When one impact of a neutral 25 eV Ne atom on Si(100)-(2×1), with one Cl on each dimer atom (incident along the normal, on a line that passes 1.91 Å from Si 1.2 Å below the top and 0.14 Å from Si 2.5 Å below the top, slab at 0 K, at the moment of the greatest force on the projectile) is calculated with r²SCAN molecular dynamics (remark: the slab is thin for this impact; one trajectory, not a mean), the depth of the incident particle beneath the highest host atom (negative when above) is 1.40 angstrom.